First-principles data

## intermetallic Co₃Ir₃Cu₂Al₆ [#6]
MACE-MPA-0 (machine-learned potential) results
energy of mixing from Co3CuAl3 and Ir3CuAl3 in the R3m structure: -6.947 meV/atom

## intermetallic MnAu₈Cu₂ [#12]
vdW-DF2 results
remark: doubtful: it includes the strain energy of another functional's geometry
formation energy: 0.17 eV per atom